{"formula": "ZrCo2Si2", "sg": "I4/mmm", "xc": "DFT (PBEsol)", "remark": "not checked against measurements", "squared Drude plasma frequency (ħω_p)² along a [eV²]": 13.7, "squared Drude plasma frequency (ħω_p)² along c [eV²]": 31.2}
{"formula": "second transition state in the aqueous cleavage of the Si-C bond of Si(OH)3-CH2SiH3 (a cluster model of SiC or SiCO) by OH⁻", "case": "3 further explicit waters, etchant at 1 mol/L, associative path; at this point: Si-C breaks and H transfer", "xc": "ωB97M-V/SMD//B3LYP-D4", "Wiberg bond index (WBI) for the Si-C bond to the departing group": 0.16, "IAO net charge q(Si) of the central atom [e]": 1.90, "IAO-derived partial atomic charge on the C being displaced [e]": -1.25}
{"formula": "0.5 ML O(3-fold hollow)/Mo(110)-(2×1)", "case": "C atom (bonded to O and Ru) of intact adsorbed tricarbonyl(2,3-dimethylbutadiene)ruthenium, at a coverage of 0.89/nm²", "xc": "RPBE ΔSCF on r²SCAN+rVV10 geometries", "remark": "its lab check passed, but had no case like this; at best metastable, as a reacted form is lower", "C 1s core-level binding energy relative to EF (calibrated against one experimental peak) [eV]": 286.35}
{"formula": "Ir", "sg": "Fm-3m, No. 225", "case": "unsupported (100) film with a thickness of 0.77 nm, made, thickness: 4 atomic layers, top-side adsorbate: ordered F at 6.7 atoms/nm², temperature: 300 K, transport direction: [001]", "xc": "PBEsol + non-self-consistent spin-orbit coupling on rescaled r²SCAN geometries", "remark": "not checked against measurements", "ballistic conductance per width G/W at -0.2 eV relative to the Fermi level [G₀/nm]": 13.5, "ballistic conductance per width G/W at -0.1 eV relative to the Fermi level [G₀/nm]": 13.1, "ballistic conductance per width G/W at +0.1 eV relative to the Fermi level [G₀/nm]": 13.1, "ballistic conductance per width G/W at +0.2 eV relative to the Fermi level [G₀/nm]": 11.8}
{"formula": "Si", "case": "substitutional Sc atom (ScSi), lowest-energy structure taken separately for each charge", "xc": "DD-r²SCAN", "P_min (q = 0), lowest principal value of the elastic dipole tensor Pij (P > 0 for expansion) [eV]": 7.2, "middle principal value of the elastic dipole tensor Pij at q = 0 (positive = expands the crystal) [eV]": 8.4, "largest principal value of the elastic dipole tensor in charge state 0 (positive for lattice expansion) [eV]": 8.4}
{"formula": "cyclo[C(CH3)(SiCl)CHCHCHCH]/PtSi(011), Si-terminated (axes b < a < c)", "xc": "r²SCAN+rVV10//rev-vdW-DF2", "remark": "the same calculation in rev-vdW-DF2 missed its lab check; the surface itself rearranges", "E_f (vs. CH4(g), SiH4(g), HCl(g), H2(g)) [eV]": 4.37}
{"formula": "monoclinic HfO2", "case": "C interstitial (C_{i}), +1 charge state, S = 1/2, symmetry close to C1", "xc": "DD-PBE0 on HSE06 geometries", "combined contribution of all carbon atoms to the net spin magnetisation [electrons]": 0.61, "combined contribution of all hafnium atoms to the net spin magnetisation [electrons]": 0.10, "combined contribution of all oxygen atoms to the net spin magnetisation [electrons]": 0.29}
{"formula": "[Fe(CH3N5)(OH)(H2O)4]2+ = [Fe(CH3N5)(OH)2(H2O)3]+ + H+ (aqueous)", "case": "ligand, in any protonation state: 5-aminotetrazolate", "xc": "ωB97M-V/C-PCM//B3LYP-D4 with no outer waters and a literature proton hydration energy", "remark": "the same calculation in ωB97M-V/SMD missed its lab check", "dissociation constant (pKa, 25 °C)": -3.9}
{"formula": "stack of monoclinic HfO2(010) between Pt(111) electrodes", "xc": "DFT (PBEsol)", "remark": "one small model of the interface", "sheet density of Bader electrons gained by the electrode [per nm²]": 0.63}
{"formula": "Ti(hcp)/Mo(bcc) interface in the (0001)/(110) orientation", "case": "the lowest in energy of 3 small samples, listed from the bottom up, matched at 14:15 surface cells, strained by up to 0.7%, close-packed rows parallel, with about 25% of the atoms exchanged at random between the two interfacial planes", "xc": "r²SCAN + Landauer transport", "remark": "this method missed its lab check on sharp joins of pure metals; the mixing is imposed, and needn't be stable; may not be converged", "specific resistance (resistance × area) [fΩ m²]": 2.28, "⟨R⟩ for electrons impinging from the bottom Ti lead [%]": 57.8, "R̄ (incident from top Mo) [%]": 74.7, "Landauer conductance per unit area [×10¹⁵ S/m²]": 0.2911}
{"formula": "amorphous In-Ga-Zn oxide (In:Ga:Zn = 4:1:1)", "case": "O atom (bonded to 3 In and 1 Ga; 2.88 Å from the defect) at interstitial H (charge -1; as H on metal; nearest metals In at 1.8 Å, In at 2.0 Å, In at 2.9 Å, In at 3.0 Å and Ga at 3.0 Å)", "xc": "HSE06 on r²SCAN geometries", "remark": "such values missed their lab check; a learned potential made the glass; usually not the lowest form at this charge", "nuclear quadrupole coupling constant C_Q of ¹⁷O [MHz]": 2.80}
{"formula": "monoclinic (P21/c) HfO2 with Ta on 12.5% of the cation sites and compensating vacancies on 3.12% of the cation sites", "case": "stress-free, one quasi-random Hf27Ta4O64 cell", "xc": "r²SCAN+rVV10", "remark": "not checked against measurements", "energy difference from the polar Pca2_1 phase, E − E(Pca2_1) [meV per formula unit]": -50.6}
{"formula": "gas-phase reaction [Sc(OH)3]2 → 2 Sc(OH)3", "xc": "a collision-limit estimate on ωB97M-V//PBE0-D3(BJ)", "remark": "not checked against measurements; unsure, as CCSD(T) disagrees", "upper-bound log10 k(p→∞) at 200 °C, with k in s⁻¹": -10.3, "upper-bound log10 k(p→∞) at 300 °C, with k in s⁻¹": -5.2, "upper-bound log10 k(p→∞) at 400 °C, with k in s⁻¹": -1.6}
{"formula": "formation of Al(CH3CH(CH2)CH3)3I* and TiI3* from Al(CH3CH(CH2)CH3)3* and TiI4* on the Al termination of γ-TiAl(110)", "xc": "RPBE//rev-vdW-DF2", "remark": "may include the slab's own magnetism; an adsorbed state has a lower form, perhaps behind a barrier; the program warned about an electronic state; close to its periodic image, so may depend on the cell's size; a lower minimum lies just before the saddle; only an estimate, as no saddle converged; the top lies below the separated reactants or products", "E_act vs. separately adsorbed reactants [eV]": -0.14}
{"formula": "TiC", "sg": "Fm-3m, No. 225", "case": "migration of the Mg interstitial", "xc": "DFT (r2SCAN)", "Bader charge on Mg in the most stable configuration [e]": 1.23, "m_Mg, lowest-energy state [μ_B]": 0.0, "ΔV_rel (ground state) [Å³]": 19.1, "minimum Mg-C distance in the ground state [angstrom]": 2.12, "minimum Mg-Ti distance in the ground state [angstrom]": 2.34}
{"formula": "the reaction N2H4* → 2 NH2* on Ru(0001) precovered with 0.6 cymene per nm²", "case": "1.59 nm² cell, cymene: p-cymene", "xc": "harmonic transition-state theory on r²SCAN+rVV10//rev-vdW-DF2", "remark": "the same calculation in rev-vdW-DF2 missed its lab check on clean surfaces' barriers; any barrier to entering the layer is left out", "log10 of the reactive uptake coefficient at 300 °C, excluding site blocking by the layer": 0.0}
{"formula": "alpha-Al2O3", "sg": "R-3c", "case": "Ga on Al's site next to interstitial H, charge +1, C1 symmetry, local vibrational mode: the 3rd highest of 3, a bend or wag of H across its bond to O", "xc": "HSE06 at r²SCAN's lattice", "remark": "may lie within the host's longitudinal optical band", "vibrational frequency in the harmonic approximation [cm⁻¹]": 933}
{"formula": "amorphous In-Ga mixed oxide with a molar In-to-Ga ratio of 2:1", "case": "O atom (bonded to 3 In; 3.98 Å from the defect) at interstitial H (charge +1; as a hydroxyl; nearest metals Ga at 2.5 Å, Ga at 2.6 Å, Ga at 2.6 Å, In at 2.8 Å and In at 2.9 Å)", "xc": "HSE06 on r²SCAN geometries", "remark": "such values missed their lab check; a learned potential made the glass", "nuclear quadrupole coupling constant C_Q of ¹⁷O [MHz]": 4.19}
{"formula": "4H-SiC (P63mc) with Al on 6.25% of the Si sites (3.0×10²¹ cm⁻³)", "case": "periodic array of neutral dopants, site beside 4 C (hexagonal), at the undoped r2SCAN lattice, site symmetry 3m, no spin-orbit coupling", "xc": "TASK on r²SCAN geometries", "remark": "not checked against measurements; another form is close in energy, and other methods may prefer it", "εv − εF for the undoped host with a jellium background at matched hole concentration [eV]": 0.345}
{"formula": "a-SiO2 (4.1 OH/nm²)", "case": "reaction O-[C4H12NSi]* + Ru(dmpd)2 → O-Ru(dmpd)* + [C4H12NSi]dmpd (Ru(dmpd)2 = bis(2,4-dimethylpentadienyl)ruthenium) at a full inhibitor layer of bis(dimethylamino)dimethylsilane (bound by SiMe2(NMe2)2 + H* → SiC4H12N* + C2H7N; 2.1 per nm²), A = 1.45 nm² per cell", "xc": "ωB97M-V//r²SCAN+rVV10", "remark": "not checked against measurements; one patch of a glass that a learned potential made; the slab has a lower form", "ΔEr for forming the adsorbed products from the non-interacting reactants [eV]": 1.80, "energy of the separated products relative to the separated reactants [eV]": 2.48}
{"formula": "Y-doped wurtzite GaN with Y on 33.3% of cation sites", "case": "zero stress, single Ga32Y16N48 SQS, lowest-energy unconstrained switching path found, 48 f.u. reversed", "xc": "DFT (r2SCAN)", "remark": "not checked against measurements", "activation barrier for ferroelectric switching [meV per formula unit]": 47.4}
{"formula": "C54 TiSi2(001) / 4 atomic planes of Mo2N (fcc metal with ordered N in half of its octahedral holes)(001) / C54 TiSi2(001) junction", "case": "layer sequence from the bottom, lattice-matched with 7:8:7 surface cells, maximum strain of 2%, close-packed rows rotated 14° and 14°, each relative to the crystal below, lattice parameters a < b < c", "xc": "DFT (PBEsol)", "remark": "the same calculation in r2SCAN missed its lab check; an idealized interface", "work of adhesion between Mo2N and upper TiSi2 [J m⁻²]": 3.34}
{"formula": "amorphous Ga-Zn mixed oxide with a molar Ga-to-Zn ratio of 1:1", "case": "H atom (neighbours Ga at 1.64 Å (which has 3 O), Zn at 1.96 Å (3 O); nearest O at 2.82 and 2.84 Å) at an O vacancy holding one H (charge 0; as H on metal; the missing O was bonded to 2 Ga and 1 Zn; nearest metals Ga at 1.8 Å, Zn at 2.0 Å, Ga at 2.9 Å, Zn at 3.0 Å and Zn at 3.1 Å)", "xc": "HSE06 on r²SCAN geometries", "remark": "not checked against measurements; a learned potential made the glass; this form is never the stable one in HSE06", "isotropic part of the ¹H hyperfine tensor [MHz]": 16.5, "smallest-magnitude eigenvalue of the ¹H hyperfine matrix [MHz]": 12.6, "intermediate-magnitude principal value of the ¹H hyperfine tensor [MHz]": 12.7, "A_max(¹H) (hyperfine principal value of largest magnitude) [MHz]": 24.3}
{"formula": "Nb2CS MAX phase", "sg": "P63/mmc", "case": "r2SCAN structure", "xc": "LAK", "ρ₀λ product along a (constant mean free path approximation) [×10⁻¹⁶ Ω m²]": 9.18, "c-axis ρ₀λ figure of merit in the constant-mean-free-path approximation [×10⁻¹⁶ Ω m²]": 32.1, "product of bulk resistivity and electron mean free path ρ0λ (constant λ, conductivity averaged over directions) [×10⁻¹⁶ Ω m²]": 12.0}
{"formula": "gas-phase dissociation ZnMe(OSiH3)⁺ → Zn(OSiH3)⁺ + CH3", "xc": "ωB97M-V//ωB97X-D3(BJ)", "remark": "not checked against measurements", "energy of dissociation at 0 K [eV]": 2.20}
{"formula": "monoclinic (P21/c) Hf0.5Zr0.5O2 with Mg on 6.25% of the cation sites and compensating vacancies on 3.12% of the O sites", "case": "stress-free, one quasi-random Hf15Zr15Mg2O62 cell", "xc": "DFT (r2SCAN)", "remark": "not checked against measurements", "energy difference from the polar Pca2_1 phase, E − E(Pca2_1) [meV per formula unit]": -54.9}
{"formula": "gas-phase reaction TiCp(NMe2)3 + H2 → TiH(NMe2)3 + CpH", "xc": "transition-state theory on r²SCAN-D4//PBE0-D3(BJ)", "remark": "not checked against measurements", "decadic logarithm of the rate per molecule (s⁻¹) at T = 200 °C with 100 Pa of the co-reactant": -15.4, "decadic logarithm of the rate per molecule (s⁻¹) at T = 300 °C with 100 Pa of the co-reactant": -12.0, "decadic logarithm of the rate per molecule (s⁻¹) at T = 400 °C with 100 Pa of the co-reactant": -9.6}
{"formula": "interstitial O in amorphous In-Ga oxide (In:Ga = 1:1)", "case": "at a site where it rests at charge 0 as a peroxide ion, with O bonded to Ga at 1.96 Å, Ga at 2.01 Å, and O bonded to Ga at 1.89 Å, Fermi level at the conduction band minimum, against ½O2", "xc": "HSE06 (relaxed in HSE06)", "remark": "a learned potential made the glass; not checked against measurements, and a related check on crystals missed; one site in one model", "formation energy of the defect in the 0 charge state [eV]": 1.12, "formation energy of the defect in the -1 charge state [eV]": 0.45, "formation energy of the defect in the -2 charge state [eV]": -0.81}
{"formula": "underdense amorphous InGaZnO4 of density 5.53 g/cm³", "case": "O atom (bonded to 1 In, 1 Ga and 1 Zn; 3.24 Å from the defect) at an O vacancy (charge +2; the missing O was bonded to 2 In and 1 Ga; nearest metals In at 2.4 Å, In at 2.5 Å, Ga at 2.9 Å, Ga at 3.0 Å and Zn at 3.1 Å)", "xc": "HSE06 on r²SCAN geometries", "remark": "such values missed their lab check; a learned potential made the glass", "nuclear quadrupole coupling constant C_Q of ¹⁷O [MHz]": 4.97}
{"formula": "bare (110) face of NiAl", "case": "C atom (bonded to 2 H, and to 2 Ni and Al of the surface) of intact adsorbed CH2, at a coverage of 1.08/nm²", "xc": "r²SCAN ΔSCF on r²SCAN+rVV10 geometries", "remark": "not checked against measurements", "C 1s CLS relative to C coordinated to 4 H in an isolated CH4 molecule, with the pre-adsorption surface work function added [eV]": -3.01, "initial-state C 1s binding energy shift (vs. C bound to 4 H in gaseous CH4, work function of the adsorbate-free surface added) [eV]": 1.86, "C 1s binding-energy shift due to final-state effects, relative to carbon bonded to 4 hydrogen atoms in gaseous CH4, after adding the work function of the surface without adsorbates [eV]": -4.87}
{"formula": "Si2N2O", "sg": "Cmc21, No. 36", "case": "Si monovacancy (VSi), charge +1, spin 1/2, about C1 symmetry, nucleus: Si with 1 O at 1.64 Å and 3 N at 1.70 to 1.72 Å, 1.64 Å from the atom with the most spin", "xc": "r²SCAN on HSE06 geometries", "remark": "the state is in doubt", "spin density integrated over the atom's Voronoi cell [electrons]": -0.019}
{"formula": "Si-H cleavage by OH⁻(aq) in SiH(SiH3)2-H (cluster model for Si)", "case": "1 further explicit water, etchant at 1 mol/L, associative path", "xc": "r²SCAN-D4/SMD//B3LYP-D4", "remark": "this method missed its lab check; with so few waters the separated reactants lie too high, so the etchant seems too reactive", "free energy of activation ΔG_act (25 °C, max. rise from reactants or any prior minimum) [kJ mol⁻¹]": 38.9, "common logarithm of the transition-state theory (TST) rate per bond per second in 1 molar etchant at 25 °C": 6.0}